Computed values

| Crystal | Space group | System | Theory | Remark | Energy of formation [eV per atom] |
|---|---|---|---|---|---|
| ZnBeSe2 | No. 156 | - | DFT (PBE) | - | -0.7 |
| Pt2S2SeTe | No. 156 | - | rev-vdW-DF2 | - | -0.4 |
| SiGe3O8 | No. 3 | - | SevenNet-0+D3(BJ) (machine-learned potential) | - | -2.0 |
| AlGaIn2Sb3As | No. 8 | - | PET-OMAD-S (machine-learned potential) | - | -0.1 |
| WNbS4 | No. 8 | - | DFT (PBEsol) | doubtful: it includes the strain energy of another functional's geometry | -1.0 |
| Al9NbTaTi | No. 8 | - | r2SCAN+rVV10 | doubtful: it includes the strain energy of another functional's geometry | -0.4 |
| SnSSe | No. 12 | 2D sheet, layer count 1 | PBEsol+D3(BJ) | doubtful: it includes the strain energy of another functional's geometry | -0.3 |
| W2MoSi6 | C222 | - | AM05 | doubtful: it includes the strain energy of another functional's geometry | -0.5 |
| HgCd2Mg2SSe4 | No. 6 | - | DFT (PBEsol) | - | -0.8 |
| IrRuV2O8 | No. 10 | - | BLYP | doubtful: it includes the strain energy of another functional's geometry | -1.7 |
| TiGe2SiO8 | Pmmn | - | SCAN | doubtful: it includes the strain energy of another functional's geometry | -2.5 |
| TiSnBa2O6 | No. 225 | - | DFT (PBE) | - | -2.6 |
| ScLu2YO6 | No. 146 | - | DFT (PBEsol) | - | -3.6 |
| Ga3AlAs3Sb | No. 25 | - | PET-MAD-S 1.6 (machine-learned potential) | - | -0.4 |
| ReMo2S3Se3 | No. 8 | - | optB88-vdW | doubtful: it includes the strain energy of another functional's geometry | -0.6 |
| NiAs2 | No. 225 | - | DFT (PBEsol) | - | -0.2 |
| Pt4Zr3HfGe4 | No. 215 | - | PET-OMat-S (machine-learned potential) | - | -1.0 |
| Co6TiGe6 | No. 191 | - | PET-OMat-S (machine-learned potential) | - | -0.3 |
| Bi2SbGaTe6 | Cm | - | PET-OMat-S (machine-learned potential) | doubtful: it includes the strain energy of another functional's geometry | -0.2 |
| SnZrGe2O8 | No. 2 | - | DFT (PBE) | - | -1.9 |
| Nb3B2 | P4/mbm | - | PET-OMat-S (machine-learned potential) | - | -0.6 |
| Al2CoRu | No. 123 | - | DFT (PBEsol) | - | -0.6 |
| Mo2SeTe3 | Pm | - | r2SCAN+D3(BJ) | - | -0.4 |
| VNb | No. 221 | - | PET-OMat-S (machine-learned potential) | - | 0.1 |